Computed values

1. Rb3Ba2NpO6 (C2/m, no. 12): r2SCAN+U theoretical energy gap 1.68 eV
2. Tl2Mn2ZrS4 (C2/m, no. 12): HSE theoretical energy gap 0.00 eV
3. Cs2HBO2 (Cmc21): r²SCAN theoretical energy gap 4.23 eV
4. Ni7Sn2GeAs2 (I4/mmm, no. 139): HSE theoretical energy gap 0.00 eV